DFT results

LaSb2O4Cl (P4/mmm) by MGGAC => hole effective mass mh* harmonically averaged over directions 0.823 m0
monoclinic Ba2Cu2Cd2O5 (C2/m, no. 12) by DFT-r2SCAN => hole effective mass mh* harmonically averaged over directions 2.243 m0, arithmetic mean of the Voigt and Reuss shear moduli 24.34 GPa, E_VRH 66.75 GPa, ν_VRH 0.371, longitudinal sound velocity vl (polycrystalline) 4.131 km/s